{"compound": "HfMgPt2", "space_group": "P4/mmm, No. 123", "method": "DFT-r2SCAN", "Hf quadrupolar coupling constant CQ (absolute value) [MHz]": 86.9, "Hf NQR frequency ν_NQR (highest line) [MHz]": 18.6, "platinum electric field gradient (Vzz) [×10²¹ V/m²]": -2.22, "ηQ(Pt)": 0.00}
{"compound": "Ba7Ir(BO3)6", "space_group": "R-3", "method": "DFT-r2SCAN", "B quadrupolar coupling constant CQ (absolute value) [MHz]": 2.58, "B NQR frequency ν_NQR (highest line) [MHz]": 1.31}
{"compound": "BBaGeIr2", "space_group": "I4mm, No. 107", "method": "DFT-r2SCAN", "Ir quadrupolar coupling constant CQ (absolute value) [MHz]": 536, "Ir NQR frequency ν_NQR (highest line) [MHz]": 277}
{"compound": "GaIrLa2Ni", "space_group": "P4/nmm, No. 129", "method": "DFT-r2SCAN", "Ir quadrupolar coupling constant CQ (absolute value) [MHz]": 291, "Ir NQR frequency ν_NQR (highest line) [MHz]": 145}
{"compound": "Ba12Pd6Ag", "space_group": "Im-3", "method": "DFT-r2SCAN", "Pd quadrupolar coupling constant CQ (absolute value) [MHz]": 120, "Pd NQR frequency ν_NQR (highest line) [MHz]": 34.2, "silver electric field gradient (Vzz) [×10²¹ V/m²]": 0.00}
{"compound": "Al5IrMg", "space_group": "P4/mmm, No. 123", "method": "DFT-r2SCAN", "Ir quadrupolar coupling constant CQ (absolute value) [MHz]": 292, "Ir NQR frequency ν_NQR (highest line) [MHz]": 146}
{"compound": "As4Ca2IrPd3", "space_group": "P-4m2, No. 115", "method": "DFT-r2SCAN", "Ir quadrupolar coupling constant CQ (absolute value) [MHz]": 215, "Ir NQR frequency ν_NQR (highest line) [MHz]": 108}
{"compound": "IrTi2Zn", "space_group": "P4/mmm, No. 123", "method": "DFT-r2SCAN", "Ir quadrupolar coupling constant CQ (absolute value) [MHz]": 315, "Ir NQR frequency ν_NQR (highest line) [MHz]": 157}
{"compound": "Au4Mg4Pd5", "space_group": "I4/m, No. 87", "method": "DFT-r2SCAN", "Au quadrupolar coupling constant CQ (absolute value) [MHz]": 132, "Au NQR frequency ν_NQR (highest line) [MHz]": 70.1}
{"compound": "IrMoZn2", "space_group": "P4mm, No. 99", "method": "DFT-r2SCAN", "Ir quadrupolar coupling constant CQ (absolute value) [MHz]": 17.6, "Ir NQR frequency ν_NQR (highest line) [MHz]": 8.78}
{"compound": "Sr2HgI4", "space_group": "R-3m", "method": "r2SCAN+rVV10", "Hg quadrupolar coupling constant CQ (absolute value) [MHz]": 9.92, "Hg NQR frequency ν_NQR (highest line) [MHz]": 4.96}
{"compound": "ordered Mg0.25Zn0.75Au", "space_group": "P4/mmm, No. 123", "method": "DFT-r2SCAN", "Au quadrupolar coupling constant CQ (absolute value) [MHz]": 44.0, "Au NQR frequency ν_NQR (highest line) [MHz]": 23.4}
{"compound": "La2AuZn4Si3", "space_group": "P-4m2", "method": "DFT-r2SCAN", "Au quadrupolar coupling constant CQ (absolute value) [MHz]": 303, "Au NQR frequency ν_NQR (highest line) [MHz]": 152}
{"compound": "Al2AuCu2", "space_group": "C2/m, No. 12", "method": "DFT-r2SCAN", "Au quadrupolar coupling constant CQ (absolute value) [MHz]": 163, "Au NQR frequency ν_NQR (highest line) [MHz]": 90.3}
{"compound": "Au2CaGe2", "space_group": "I4/mmm, No. 139", "method": "DFT-r2SCAN", "Au quadrupolar coupling constant CQ (absolute value) [MHz]": 49.7, "Au NQR frequency ν_NQR (highest line) [MHz]": 24.9}
{"compound": "F6HgIrRb", "space_group": "P312, No. 149", "method": "DFT-r2SCAN", "Hg quadrupolar coupling constant CQ (absolute value) [MHz]": 174, "Hg NQR frequency ν_NQR (highest line) [MHz]": 87.2, "iridium electric field gradient (Vzz) [×10²¹ V/m²]": -5.11, "ηQ(Ir)": 0.00, "Ir quadrupolar coupling constant CQ (absolute value) [MHz]": 101, "Ir NQR frequency ν_NQR (highest line) [MHz]": 50.4}
{"compound": "AuIn6Sr2", "space_group": "P-3m1, No. 164", "method": "DFT-r2SCAN", "Au quadrupolar coupling constant CQ (absolute value) [MHz]": 47.8, "Au NQR frequency ν_NQR (highest line) [MHz]": 23.9}
{"compound": "AgBa3Sr3Zn2", "space_group": "P-62m, No. 189", "method": "DFT-r2SCAN", "Zn quadrupolar coupling constant CQ (absolute value) [MHz]": 5.47, "Zn NQR frequency ν_NQR (highest line) [MHz]": 1.64}
{"compound": "ordered BaIn0.5Ga0.5", "space_group": "P4/mmm, No. 123", "method": "DFT-r2SCAN", "In quadrupolar coupling constant CQ (absolute value) [MHz]": 2.62, "In NQR frequency ν_NQR (highest line) [MHz]": 0.437}
{"compound": "BaHgGeSe4", "space_group": "Ama2", "method": "r2SCAN+rVV10", "Hg quadrupolar coupling constant CQ (absolute value) [MHz]": 219, "Hg NQR frequency ν_NQR (highest line) [MHz]": 115}
{"compound": "Au2LaPd5", "space_group": "I4/mmm, No. 139", "method": "DFT-r2SCAN", "Au quadrupolar coupling constant CQ (absolute value) [MHz]": 4.89, "Au NQR frequency ν_NQR (highest line) [MHz]": 2.44}
{"compound": "La2IrAl3", "space_group": "R-3m", "method": "DFT-r2SCAN", "Ir quadrupolar coupling constant CQ (absolute value) [MHz]": 106, "Ir NQR frequency ν_NQR (highest line) [MHz]": 52.8}
{"compound": "Al5IrSc", "space_group": "P4/mmm, No. 123", "method": "DFT-r2SCAN", "Ir quadrupolar coupling constant CQ (absolute value) [MHz]": 162, "Ir NQR frequency ν_NQR (highest line) [MHz]": 80.9}
{"compound": "I2OsTh2", "space_group": "R-3m, No. 166", "method": "r2SCAN+rVV10", "Os quadrupolar coupling constant CQ (absolute value) [MHz]": 368, "Os NQR frequency ν_NQR (highest line) [MHz]": 184}